DFT results

When an O vacancy near the interface of amorphous Al2O3 on amorphous InGaZn4O7 (1.4 Å into the amorphous InGaZn4O7 from interface 2, total charge 0, reaction: the O vacancy + H2 → 2 H on its cations) is calculated with HISS (remark: one path at one site in one model; not checked against measurements), the energy of the transition state relative to the neutral site alone and H2 in the gas is 1.41 eV and the energy of the final state relative to the neutral site alone and H2 in the gas is -0.08 eV.
When non-defect Al-O bond near the interface of a-InGa₃Zn₂O₈ covered by a-Al₂O₃ (0.1 Å into the amorphous InGa3Zn2O8 from interface 1, total charge 0, reaction: among the atoms of Al-O + H2, a step that breaks In-O and H-H and forms In-H, Zn-O and O-H) is calculated with r2SCAN (remark: one path at one site in one model; a more direct path may be much lower; not checked against measurements), the energy of the transition state relative to the neutral site alone and H2 in the gas is 2.21 eV.
We ran RPBE on a regular Hf-O bond near the interface of HfO2 on Si(001) (1.7 Å into the amorphous HfO2 from interface 1, the upper (001) face of Si against HfO2, total charge 0, reaction: among the atoms of Hf-O + H2, a step that breaks Si-O and H-H and forms Si-H, O-Hf and O-H) (remark: one path at one site in one model; a more direct path may be much lower; an end point may not be fully relaxed; more than one step, with one saddle converged; not checked against measurements) and found that its energy of the transition state relative to the neutral site alone and H2 in the gas is 2.86 eV.
When an O vacancy near the interface of amorphous SiO2 on amorphous InGaZnO4 (0.8 Å into the amorphous InGaZnO4 from interface 1, total charge 0, reaction: among the atoms of the O vacancy + H2, a step that breaks Ga-H, In-O, In-O, In-Si and O-H and forms Ga-H, In-O, In-O and Si-H) is calculated with RPBE (remark: one path at one site in one model; a more direct path may be much lower; not checked against measurements), the energy of the transition state relative to the neutral site alone and H2 in the gas is 1.35 eV.
When a regular Hf-O bond near the interface of amorphous HfO2 on amorphous InGa3Zn2O8 (3.0 Å into the amorphous HfO2 from interface 1, total charge 0, reaction: Hf-O + H2 → Hf-H + H-O) is calculated with r2SCAN (remark: one path at one site in one model; not checked against measurements), the energy of the transition state relative to the neutral site alone and H2 in the gas is 1.66 eV.
When vacant O site near the boundary between non-crystalline HfO₂ and non-crystalline InGaZn₄O₇ (0.9 Å into the amorphous InGaZn4O7 from interface 2, total charge 0, reaction: the O vacancy + H2 → 2 H on its cations) is calculated with HSE06 (remark: one path at one site in one model; an end point may not be fully relaxed; more than one step, with one saddle converged; not checked against measurements), the energy of the transition state relative to the neutral site alone and H2 in the gas is 1.20 eV.
When vacant O site near the boundary between non-crystalline HfO₂ and non-crystalline In₂O₃ (0.3 Å into the amorphous In2O3 from interface 2, total charge 0, reaction: the O vacancy + H2 → 2 H on its cations) is calculated with RPBE (remark: one path at one site in one model; an end point may not be fully relaxed; not checked against measurements), the energy of the transition state relative to the neutral site alone and H2 in the gas is 1.49 eV and the energy of the final state relative to the neutral site alone and H2 in the gas is 1.00 eV.
We ran r2SCAN+rVV10 on an O vacancy near the interface of a HfO₂ and SiO₂ bilayer on Si(001), HfO₂ outermost (1.1 Å into the amorphous HfO2 from interface 2, the first interface of SiO2 with HfO2, total charge 0, reaction: the O vacancy + H2 → 2 H on its cations) (remark: one path at one site in one model; the H2 is bound to the site; a doubtful saddle; no saddle lies above both ends; not checked against measurements) and found that its energy of the transition state relative to the neutral site alone and H2 in the gas is 0.63 eV.
We ran HSE06 on an O vacancy near the interface of monoclinic HfO2(001) on amorphous SiO2 (5.9 Å into the monoclinic HfO2 from interface 1, total charge 0, reaction: among the atoms of the O vacancy + H2, a step that breaks Hf-H, Hf-H and Hf-H and forms Hf-H and Hf-H) (remark: one path at one site in one model; a more direct path may be much lower; not checked against measurements) and found that its energy of the transition state relative to the neutral site alone and H2 in the gas is -0.63 eV.
We ran r2SCAN+rVV10 on a regular Si-O bond near the interface of SiO2 on the polar faces of 4H-SiC (0.1 Å into the amorphous SiO2 from interface 1, the Si face, (0001), of 4H-SiC against SiO2, total charge 0, reaction: Si-O + H2 → Si-H + H-O) (remark: one path at one site in one model; not checked against measurements) and found that its energy of the transition state relative to the neutral site alone and H2 in the gas is 2.40 eV and its energy of the final state relative to the neutral site alone and H2 in the gas is 1.62 eV.
When V_O near the interface of an amorphous Al₂O₃ layer on bixbyite In₂O₃(001) (7.2 Å into the bixbyite In2O3 from interface 2, total charge 0, reaction: the O vacancy + H2 → 2 H on its cations) is calculated with r2SCAN (remark: one path at one site in one model; an end point may not be fully relaxed; not checked against measurements), the energy of the transition state relative to the neutral site alone and H2 in the gas is 1.67 eV and the energy of the final state relative to the neutral site alone and H2 in the gas is 0.38 eV.